Simulation summary

Mo (Im-3m, no. 229), substitutional Al-Ti pair (both on Mo sites), 108-site supercell, 4.47 Å apart, on lattice sites 4.46 Å apart, sharing 2 host neighbours by DFT-r2SCAN → V_rel(pair) − ΣV_rel(isolated defects) 0.0 Å^3, largest displacement among the host lattice atoms 0.04 Å, Bader charge on Al 1.04 e, closest Al-Mo contact 2.76 Å, off-center displacement of Al 0.00 Å, Bader charge on Ti 1.21 e